Calculated properties

| Crystal | Space group | Case | Method | Remark | Result |
|---|---|---|---|---|---|
| NbPtS4 | - | sheet, +4.8% biaxial strain in its plane | PBEsol | doubtful: the average over energy may be far from the value at the Fermi level itself, and can even change the other way | DOS within ~0.2 eV of EF 0.548 states/eV per atom |
| AuO2 | Fmmm, no. 69 | -1.5% equibiaxial strain in (001) | LDA | - | DOS within ~0.2 eV of EF 0.877 states/eV per atom; Fermi velocity averaged over the Fermi surface 2.311 10⁵ m/s; ΔE vs. the undeformed cell 4.078 meV/atom; direction-averaged in-plane stress σip (positive for tension) -3.225 GPa |
| GaSb | I-4m2, no. 119 | uniaxial strain ∥ [110]: -2.25%, transverse dimensions constant | PBEsol | - | DOS within ~0.2 eV of EF 0.387 states/eV per atom; Fermi velocity averaged over the Fermi surface 12.15 10⁵ m/s; longitudinal stress in uniaxial tension (+) or compression (−) -3.060 GPa |
| GeSi | Fm-3m | - | PBEsol | - | DOS within ~0.2 eV of EF 0.435 states/eV per atom; Fermi velocity averaged over the Fermi surface 13.89 10⁵ m/s; polycrystalline shear modulus in the Voigt-Reuss-Hill approximation 28.89 GPa; Young's modulus (Voigt–Reuss–Hill average) 78.47 GPa; elastic constant C11 192.8 GPa; elastic constant C12 42.02 GPa |